Calculated properties

[r2SCAN] tetragonal YSi2NbO8 (I-4, no. 82): hole eff. mass (directional harmonic avg.) = 1.589 mₑ
[PBEsol+D3(BJ)] ZnGa2STe3 (P1): hole eff. mass (directional harmonic avg.) = 0.231 mₑ
[r2SCAN] monoclinic rubidium germyl (RbGeH3) (P2_1/m, no. 11): hole eff. mass (directional harmonic avg.) = 1.109 mₑ, highest phonon frequency at q = 0 for the cell used in the calculation = 1799 1/cm
[GAM] monoclinic Ga2STe2 (Cc, no. 9): hole eff. mass (directional harmonic avg.) = 0.472 mₑ
[PBEsol] monoclinic Cu2ZnSnO4 (C2/m, no. 12) (remark: doubtful): hole eff. mass (directional harmonic avg.) = 2.413 mₑ
[r2SCAN+rVV10] Pt4SeS3 (I-42m) (remark: doubtful): hole eff. mass (directional harmonic avg.) = 0.472 mₑ
[SOGGA] rhombohedral CaSr2Br6 (R-3m, no. 166): hole eff. mass (directional harmonic avg.) = 1.080 mₑ
[PBEsol] trigonal CdTiSO6 (P312, no. 149) (remark: doubtful): hole eff. mass (directional harmonic avg.) = 2.478 mₑ
[BEEF-vdW] tetragonal Ca2SrSn2O7 (I4/mmm, no. 139): hole eff. mass (directional harmonic avg.) = 1.282 mₑ
[BEEF-vdW] tetragonal Mg2CuGaTe4 (I-42m, no. 121): hole eff. mass (directional harmonic avg.) = 0.350 mₑ
[r2SCAN] CoBa2I6 (C2/m): hole eff. mass (directional harmonic avg.) = 1.449 mₑ, largest single-site spin moment (m_max) = 2.564 Bohr magnetons
[r2SCAN+D3(BJ)] trigonal CdTiTeO6 (P312, no. 149) (remark: doubtful): hole eff. mass (directional harmonic avg.) = 1.891 mₑ
[HSE06] tetragonal KAcSnPbSe4 (I-4m2, no. 119): hole eff. mass (directional harmonic avg.) = 0.126 mₑ
[r2SCAN] SnC2N4 (Pn-3m) (remark: doubtful): hole eff. mass (directional harmonic avg.) = 1.923 mₑ
[r2SCAN] tetragonal BeZnCd2S4 (P-42m, no. 111): hole eff. mass (directional harmonic avg.) = 0.478 mₑ, highest phonon frequency at q = 0 for the cell used in the calculation = 463.3 1/cm
[PBEsol] orthorhombic K2CuAuO4 (Amm2, no. 38) (remark: doubtful): hole eff. mass (directional harmonic avg.) = 2.314 mₑ